{"formula": "gas-phase reaction WOCl4 + SiH4 → W(O)HCl3 + SiH3Cl", "xc": "ωB97M-V//PBE0-D3(BJ)", "remark": "not checked against measurements", "heat of reaction at 298 K (ΔH, negative if exothermic) [kJ/mol]": -15.8, "G(products) − G(reactants) at 298 K and 1 bar [kJ/mol]": -25, "G(products) − G(reactants) at 500 K and 1 bar [kJ/mol]": -32, "G(products) − G(reactants) at 700 K and 1 bar [kJ/mol]": -39}
{"formula": "the gas-phase reaction Ti(OMe)3(OtBu) → Ti(OH)(OMe)3 + Me2C=CH2", "xc": "PBE0-D3(BJ)", "remark": "not checked against measurements", "heat of reaction at 298 K (ΔH, negative if exothermic) [kJ/mol]": 79.3, "entropy of reaction, ΔS_rxn (T = 298 K, P = 1 bar) [J/(mol K)]": 188}